DFT results

Formula	Method	Remark	Valence offset (film less substrate) [eV]	Conduction offset (film less substrate) [eV]
P42/mnm MgF2(100) on P4/nmm SrHBr(001)	r2SCAN+rVV10 with HSE06 band edges	-	-4.59	0.270
monoclinic SrBi2O4(100)/cuprite Cu2O(110) heterostructure	r2SCAN+rVV10 with HSE06 band edges	-	-1.77	-0.185
I-43d Th3Sb4(110) on F-43m BP(110)	r2SCAN+rVV10 with HSE06 band edges	-	0.351	-1.46
R-3m NaHoS2(10-14) on Fd-3m Ge(110), fit 2	r2SCAN+rVV10 with HSE06 band edges	4f levels left out	-2.08	0.362
rhombohedral Sb2Te3(0001)/cubic C(100) heterostructure, coincidence cell 2	r2SCAN+rVV10 with HSE06 band edges	-	1.56	-3.53
orthorhombic FeP2(010)/SiO2(101) [P41212] heterostructure	r2SCAN+rVV10 with HSE06 band edges	-	3.75	-2.20
zinc-blende AlSb(110)/zircon-type HfSiO4(100) heterostructure	r2SCAN+rVV10 with HSE06 band edges	-	4.76	-0.979
hexagonal ScAl3C3(0001)/hexagonal ZnO(11-20) heterostructure, coincidence cell 3	r2SCAN+rVV10 with HSE06 band edges	-	2.68	0.891
orthorhombic Na2PtO2(001)/tetragonal SnO2(110) heterostructure, coincidence cell 3	r2SCAN+rVV10 with HSE06 band edges	-	2.87	3.21
cubic RbMnF3(100)/cubic Ge(100) heterostructure	r2SCAN+rVV10 with HSE06 band edges	-	-2.74	2.08
orthorhombic AlGaN2(100) [wurtzite (11-20)]/olivine-type BeAl2O4(101) heterostructure	r2SCAN+rVV10 with HSE06 band edges	-	2.26	-1.75
cubic TiNiSn(100)/rock-salt NiO(100) heterostructure	r2SCAN+rVV10 with HSE06 band edges	-	1.11	-2.93
rhombohedral RbLuO2(0001)/tetragonal YPO4(100) heterostructure	r2SCAN+rVV10 with HSE06 band edges	-	5.83	3.13
cubic AlP(110)/tetragonal PbTiO3(100) heterostructure	r2SCAN+rVV10 with HSE06 band edges	-	1.25	0.657
F-43m InP(111)B on Fm-3m Li2O(111)	r2SCAN+rVV10 with HSE06 band edges	-	2.63	-2.65
C2/m As2Te3(100) on Pm-3m BaSnO3(100)	r2SCAN+rVV10 with HSE06 band edges	-	1.30	-0.616
orthorhombic CaZrO3(001)/tetragonal MnF2(100) heterostructure	r2SCAN+rVV10 with HSE06 band edges	-	-0.599	0.217
cubic GaP(110)/perovskite GdGaO3(100) heterostructure, coincidence cell 2	r2SCAN+rVV10 with HSE06 band edges	4f levels left out	3.45	-0.166
tetragonal Sr4As2O(001)/rhombohedral Ga3PO7(11-20) heterostructure	r2SCAN+rVV10 with HSE06 band edges	-	3.54	-0.182
cubic SrTiO3(110)/orthorhombic CaBr2(010) heterostructure	r2SCAN+rVV10 with HSE06 band edges	-	-0.284	-2.83
P-31m SrSb2O6(11-20) on R-3c Al2O3(01-12), fit 2	r2SCAN+rVV10 with HSE06 band edges	-	-0.172	-3.51
hexagonal CdSe(10-10)/hexagonal MoS2(0001) heterostructure	r2SCAN+rVV10 with HSE06 band edges	-	-0.384	-0.373
orthorhombic Ge2ON2(110)/cubic LaN(100) heterostructure	r2SCAN+rVV10 with HSE06 band edges	-	-1.90	1.91
Fd-3m ZnRh2O4(100) on Fm-3m LaP(100)	r2SCAN+rVV10 with HSE06 band edges	-	-0.896	1.96
6H SiC(0001)B on Fm-3m HfO2(111)	r2SCAN+rVV10 with HSE06 band edges	-	1.96	-0.556
orthorhombic OsP2(010)/cuprite Cu2O(111) heterostructure	r2SCAN+rVV10 with HSE06 band edges	-	-0.226	-0.801
cubic CoAl2O4(100)/cubic BaSnO3(100) heterostructure	r2SCAN+rVV10 with HSE06 band edges	-	1.40	3.91
hexagonal CaIn2P2(0001)/tetragonal Li2CN2(101) heterostructure	r2SCAN+rVV10 with HSE06 band edges	-	2.78	-1.00
cubic ScPtSb(110)/chalcopyrite ZnSnSb2(101) heterostructure, coincidence cell 3	r2SCAN+rVV10 with HSE06 band edges	-	-0.0115	0.403
orthorhombic CaZrO3(001)/perovskite YScO3(001) heterostructure	r2SCAN+rVV10 with HSE06 band edges	-	-0.522	-1.19
orthorhombic BaSiN2(010)/cubic Gd2O3(110) heterostructure	r2SCAN+rVV10 with HSE06 band edges	4f levels left out	2.62	1.36
tetragonal AgInSe2(101)/cubic InSb(110) heterostructure	r2SCAN+rVV10 with HSE06 band edges	-	-0.704	0.0896